PET-MAD-S 1.6 (machine-learned potential) run on KSbO3 in R-3, (11-20) surface, 8.1 Å film finished: surface energy σ = 0.80 J/m^2